[r2SCAN] vacant O site near the interface of orthorhombic-phase Hf0.5Zr0.5O2(100) on amorphous Al2O3, 3.3 Å into the orthorhombic Hf0.5Zr0.5O2 from interface 1, at a site bonded to 1 Hf + 2 Zr, Fermi level at the VBM of orthorhombic Hf0.5Zr0.5O2, against O2 molecules (remark: one site in one model; not checked against measurements): formation energy, charge state +2 = 0.11 eV, formation energy, charge state +1 = 3.10 eV, formation energy, charge state 0 = 6.60 eV, formation energy, charge state -1 = 11.00 eV, formation energy, charge state -2 = 15.39 eV